First-principles data

When an extra Na atom in phosphosilicate glass with one P to eight Si (charge +1, mean over cells) is calculated with r²SCAN (remark: not checked against measurements; the glass is a bond-switching model), the activation barrier for moving 10 Å from the ground-state site is 0.91 eV.

We ran PBEsol (partly with r2SCAN force constants) + T-matrix and Boltzmann transport on the nickel interstitial (Ni_{i}) in B1 MgO (neutral, 1e20 defects/cm³) (remark: the same calculation in r2SCAN missed its lab check; rough, as an atom is too loosely held to be harmonic) and found that its κ_L at 200 K is 35.3 W/mK, its κ_L at 400 K is 24.5 W/mK and its κ_L at 600 K is 17.6 W/mK.

We ran harmonic transition-state theory on r2SCAN+rVV10//rev-vdW-DF2 on decomposition of adsorbed SiH3OH to adsorbed SiH3 and adsorbed OH on the Mo(110) surface (remark: the same calculation in rev-vdW-DF2 missed its lab check on barriers; it probably has a faster way to split) and found that its log10(k_1/s⁻¹), forward step, T = 200 °C is 5.1, its log10(k_1/s⁻¹), forward step, T = 300 °C is 6.4, its log10(k_1/s⁻¹), forward step, T = 400 °C is 7.3, its 300 °C reverse rate constant per site at unit coverages, log10(k/s⁻¹) is 3.7 and its log10 of the reactive sticking probability at 300 °C is 0.0.

We ran B3LYP-D4/C-PCM with no outer waters on [NbO(C6H4O2)(OH)2(H2O)]⁻ in aqueous solution (distorted octahedral, singlet, ligand bound by 2 phenolic O; ligand, in any protonation state: catecholate) and found that its harmonic wavenumber of the highest-frequency mode is 3839 1/cm.

We ran r2SCAN+rVV10 on a C atom (in C4H10AlO; bonded to H, O and 2 C) of reacted AlMe2(OiPr) (split into C4H10AlO (on O) and CH3 (on Si)) on amorphous SiO2 bearing 4.1 OH groups per square nanometer (coverage 0.69 per nm²) (remark: one small patch, and a learned potential made the glass; the surface is metastable, as it has a lower form; other products may be lower) and found that its d_C-H is 1.09 Å, its d_C-O is 1.44 Å, its C–C bond length is 1.52 Å and its height relative to the topmost heavy atom of the surface before adsorption is 1.7 Å.

When the oxygen interstitial (O_{i}) in wurtzite GaN in P63mc (net spin 1 μB at charge -1 and 0 μB at charge -2, in a metastable form at charge -1) is calculated with HSE (remark: one charge is never the lowest (negative U); such energies were too low in their lab check), the vertical luminescence energy for conduction-band electron capture, initial defect charge -1 is 0.36 eV, the vertical optical transition energy for electron ionization at q = -2 is 2.19 eV, the vertical emission energy for radiative capture of a hole by the defect in charge state -2 is 1.02 eV and the vertical valence-band-to-defect transition energy, initial charge -1 is 2.85 eV.

We ran HSE on the hydrogen–hydrogen complex (H_{i}–H_{i}) in HfSiO4 in I41/amd (in its lowest form at each charge) (remark: not checked against measurements) and found that its lowest eigenvalue of the elastic dipole tensor in charge state -2, with the Fermi level at the VBM (positive for lattice expansion) is -1.5 eV, its elastic dipole tensor, middle principal component, q = -2, E_F at VBM, positive if the defect expands the lattice is 5.3 eV and its largest elastic dipole eigenvalue at charge -2, Fermi energy at the valence-band maximum (positive if the lattice expands) is 22.3 eV.

We ran HSE on cubic ZrP (remark: not checked against measurements) and found that its resistivity–mean free path product, constant-λ approximation is 9.54 ×10⁻¹⁶ Ω m².

When a Zn atom (bonded to 4 O; 3.11 Å from the defect) at interstitial H (charge -1; as H on metal; nearest metals Ga at 1.6 Å, Zn at 2.0 Å, Zn at 2.8 Å, Zn at 2.9 Å and Zn at 3.1 Å) in Ga-Zn-O in the amorphous phase (Ga:Zn at. ratio 1:5) is calculated with r²SCAN (remark: such values missed their lab check; a learned potential made the glass; usually not the lowest form at this charge; includes a lasting rearrangement of the glass), the QCC C_Q for Zn-67 is 30.4 MHz and the electric field gradient asymmetry parameter is 0.51.

We ran B3LYP-D4/C-PCM on the second transition state in the aqueous cleavage of the Si-O bond of Si(OH)3-OH by HF (3 further explicit waters, etchant at 1 mol/L, associative path; at this point: H transfer) and found that its interatomic distance r(Si-O) for the bond to the departing group is 1.789 Å and its magnitude of the imaginary vibrational frequency is 257 1/cm.

We ran r2SCAN+rVV10 with PBEsol's Born charges and ε∞ on a rutile cell of 8 TiO2 formula units with 1 Ti replaced with Nd and 1 H inserted interstitially (lowest arrangement found, stress-free, space group P1, the ideal rutile cell's axes a ≤ b, single domain at 0 K and fixed strain) (remark: this method missed its lab check; the rutile cell is partly reconstructed; the cell is polar, so this may be a frozen ferroelectric's response; undoped rutile TiO2 comes out much too soft) and found that its smallest principal value of the zero-frequency dielectric tensor is 21.8, its intermediate principal static dielectric constant is 53.8 and its largest principal static dielectric constant is 66.1.

When the band of the antisymmetric C-H stretch of CH3 bonded to N (6 modes per cell) at the reacting site after the step Si-H* + Hf(NEtMe)4 → Si-Hf(NEtMe)3* + HNEtMe on H–Si(111) (one Si–H bond per surface Si) (1.2 nm² cell) is calculated with GGA-PBEsol (remark: the product may have lower forms), the mean internuclear distance r of the bonds taking part in the stretch is 1.111 Å.

When Zr single atom on freestanding 1H-MoS2 (monolayer) with a 21.8° tilt grain boundary of 5-7 dislocation cores and S-S bonds is calculated with RPBE on r2SCAN+rVV10 geometries (remark: not checked against measurements; a trap on the path costs more to leave; leaving the opening costs more; this method shows no barrier at that structure), the cross-layer diffusion barrier starting at the landing site is -0.01 eV.

We ran r2SCAN ΔSCF on an O atom (neighbours Ga at 1.86 Å (which has 4 O), Ga at 1.90 Å (5 O), Ga at 1.90 Å (5 O); 2.41 Å from the defect) at interstitial H (charge -1; as H on metal; nearest metals Ga at 1.5 Å, Ga at 1.8 Å, Ga at 3.0 Å, Ga at 3.1 Å and Ga at 3.2 Å) in Ga-Zn-O in the amorphous phase (Ga:Zn at. ratio 5:1) (remark: not checked against measurements; a learned potential made the glass; usually not the lowest form at this charge; without the cell's charged background, about 0.2 eV higher per unit of positive charge) and found that its O 1s BE shift vs. mean O BE of the defect-free film is -0.59 eV.

We ran PBEsol (partly with r2SCAN force constants) + T-matrix on a hydrogen-on-oxygen substitution (H_{O}) in rutile SnO2 in P42/mnm (charge +1) (remark: not checked against measurements; the defect's scattering is probably a little low; a weak resonance can come from the cell's size; rough, as a distortion around the defect is nearly unstable) and found that its phonon-scattering resonance frequency f_res is 1.9 THz.

We ran r2SCAN-D4//ωB97X-D3(BJ) on the gas-phase dissociative ionization e⁻ + Hdmpd → (CH3)2CCHCCH2⁺ + CH3 + 2 e⁻ (parent molecule: 2,4-dimethyl-1,3-pentadiene) and found that its thermochemical onset at 0 K is 9.87 eV.

When a C atom (bonded to 3 H and P; one of 3 alike) of intact adsorbed PMe3 on bare Cu(111) slab (coverage 1.14 per nm²) is calculated with r2SCAN on r2SCAN+rVV10 geometries (remark: the hole is probably overscreened in this small cell), the QTAIM charge of C in the presence of the core hole, including the hole's charge is -1.37 e and the extra electrons in the adsorbate's Bader volumes with the core hole relative to the ground state (overestimate of charge transfer) is 0.48.

When SiHMe3 adsorbed on β-Si3N4(0001) with 6.0 NH2 and 6.0 NH per nm² (coverage 0.67 per nm², intact) is calculated with ωB97M-V//r2SCAN+rVV10 (remark: not checked against measurements), the E_slab+ads − E_slab − E_ads,free is -0.44 eV.

When B2 PdAl in Pm-3m (r2SCAN structure) is calculated with GGA-PBEsol, the ballistic-limit conductance per cross-sectional area, current crossing the (001) plane is 0.911 ×10¹⁵ S/m², the ballistic-limit conductance per cross-sectional area, current crossing the (110) plane is 0.928 ×10¹⁵ S/m² and the ballistic-limit conductance per cross-sectional area, current crossing the (111) plane is 0.961 ×10¹⁵ S/m².

When a C atom (in C2H6AlO3; bonded to 3 H and Al) of the adsorbed product of the step O-AlMe2* + O3 → O-AlMe(CH2-OOOH)* (earlier: AlMe3 monomer binds at O-H and loses Me as CH4) on hydroxylated α-Al2O3(0001), with 15.3 bridging OH per nm² (coverage 0.73 per nm²) is calculated with r2SCAN ΔSCF on r2SCAN+rVV10 geometries (remark: its lab check passed, but had no case like this; the product may have lower forms), the C 1s BE (vs. E_vac of the adsorbate-free surface, one-point calibration to experiment) is 287.44 eV.

We ran ωB97M-V/SMD//B3LYP-D4 with no outer waters on [MnCl(H2O)5]⁺ + Cl⁻ ⇌ [MnCl2(H2O)4] + H2O in water (remark: this method missed its lab check; the method's mean absolute error on like measurements is 8.1 log units) and found that its lg K for complex formation at 25 °C is 5.9 and its standard Gibbs free energy of reaction at 25 °C is -33.7 kJ mol⁻¹.

When an O atom (bonded to 3 In and 1 Zn; 3.94 Å from the defect) at interstitial H (charge +1; as a hydroxyl; nearest metals In at 2.5 Å, In at 2.7 Å, Zn at 2.7 Å, In at 2.9 Å and In at 3.1 Å) in amorphous In-Ga-Zn-O (In:Ga:Zn = 10:1:1) is calculated with LAK on r2SCAN geometries (remark: such values missed their lab check; a learned potential made the glass), the oxygen-17 quadrupolar coupling C_Q is -2.30 MHz.

We ran HSE06 on r2SCAN+rVV10 geometries on wurtzite-type GaN with yttrium substituted on 8.33% of the cation sites ((0001) film at -1% biaxial strain, one quasi-random Ga44Y4N48 cell, lowest unconstrained path found for polarization reversal in 48 formula units) and found that its computed E_g (at the transition state) is 3.11 eV.

When thermal ALD of Al3Sc on Al/Sc-terminated Al3Sc(111) from Sc(N(CH3)2)3, then Al(C2H5)3 (doses: 10 Pa for 2 s then 100 Pa for 10 s, with 5 s purges) is calculated with a mean-field microkinetic model on RPBE//rev-vdW-DF2 (worse than guessing on published processes) (remark: this model missed its lab check; growth from the precursor alone may be false; the model has no sink for the precursor's carbon, so any that stays limits growth; saturation is unsure, as dense layers rebuild the surface; no growth of Al3Sc; that may be false, as this functional puts deposition too far uphill; the precursor alone deposits more if its residues can form a compound; not yet steady), the net number of Al atoms deposited per unit area per cycle at 300 °C is 0.060 atoms/nm², the net number of Sc atoms deposited per unit area per cycle at 300 °C is 0.11 atoms/nm², the net number of Al atoms deposited per unit area per cycle at 400 °C is 0.12 atoms/nm² and the net number of Sc atoms deposited per unit area per cycle at 400 °C is 0.021 atoms/nm².